DFT results

With PET-MAD-S 1.6 (machine-learned potential), we obtain for Y3PdIn5 in P-62m (-0.75% uniaxial strain along [1-100]) a strain energy of 0.424 meV per atom and a σ (uniaxial, tension positive) of -0.725 GPa.